DFT results

1. cadmium tetraphosphide (CdP₄) in P2₁/c: r²SCAN second-order elastic constant C44 42.3 GPa, second-order elastic constant C55 20.4 GPa, second-order elastic constant C66 41.7 GPa, second-order elastic constant C15 2.9 GPa, second-order elastic constant C25 1.9 GPa, second-order elastic constant C35 -7.2 GPa
2. Zr2Fe2Ni5 in C2/m: r²SCAN second-order elastic constant C44 98.6 GPa, second-order elastic constant C55 25.6 GPa, second-order elastic constant C66 81.5 GPa, second-order elastic constant C15 -11.4 GPa, second-order elastic constant C25 19.7 GPa, second-order elastic constant C35 -0.2 GPa
3. antimony pentafluoride (SbF₅) in C2/c: r²SCAN+rVV10 second-order elastic constant C44 11.2 GPa, second-order elastic constant C55 23.8 GPa, second-order elastic constant C66 11.8 GPa, second-order elastic constant C15 -7.9 GPa, second-order elastic constant C25 4.6 GPa, second-order elastic constant C35 -25.0 GPa
4. KNa2Ni2O4 in P21/c: r²SCAN+U second-order elastic constant C11 136 GPa, second-order elastic constant C12 35.9 GPa, second-order elastic constant C13 35.7 GPa, second-order elastic constant C22 184 GPa, second-order elastic constant C23 25.1 GPa, second-order elastic constant C33 71.0 GPa
5. YbCr₂Si₂ in I4/mmm: r²SCAN second-order elastic constant C11 133 GPa, second-order elastic constant C12 57.6 GPa, second-order elastic constant C13 52.8 GPa, second-order elastic constant C33 211 GPa, second-order elastic constant C44 80.4 GPa, second-order elastic constant C66 65.2 GPa
6. V₁₀Ga₆C in P3̄1m: r²SCAN second-order elastic constant C11 309 GPa, second-order elastic constant C12 107 GPa, second-order elastic constant C13 86.0 GPa, second-order elastic constant C33 277 GPa, second-order elastic constant C44 111 GPa, second-order elastic constant C15 23.8 GPa
7. La₂PtAuGe₄ in Amm2: r²SCAN second-order elastic constant C44 48.1 GPa, second-order elastic constant C55 46.1 GPa, second-order elastic constant C66 42.4 GPa
8. Mn₃Pd₄Pt in Cmmm: r²SCAN second-order elastic constant C11 216 GPa, second-order elastic constant C12 144 GPa, second-order elastic constant C13 131 GPa, second-order elastic constant C22 215 GPa, second-order elastic constant C23 115 GPa, second-order elastic constant C33 209 GPa